HSE gives ordered CdS0.5Se0.5 (No. 59) a calculated largest spacing between adjacent energy levels near the Fermi level of 0.630 eV and a calculated energy of the lowest unoccupied state relative to the highest occupied state of 0.630 eV. HSE06+D3(BJ) predicts that O at the F position (O_F) (site 3 of 3) in VB2F8 (No. 12) (doped with 6.25% oxygen) (remark: doubtful) has a calculated largest spacing between adjacent energy levels near the Fermi level of 2.595 eV. DD-r²SCANH gives S substituting for O (next to 1 Fe) in K2NaFeO3 (Cmme) (1 in 12) a calculated largest spacing between adjacent energy levels near the Fermi level of 4.853 eV, a calculated energy of the lowest unoccupied state relative to the highest occupied state of 4.853 eV, a net spin magnetic moment per cell of 0.000 μB and a largest single-site spin moment (m_max) of 3.954 μB. GGA-PBEsol predicts that BaRhSbO6 (P312) has a calculated largest spacing between adjacent energy levels near the Fermi level of 1.708 eV and a calculated energy of the lowest unoccupied state relative to the highest occupied state of 0.000 eV.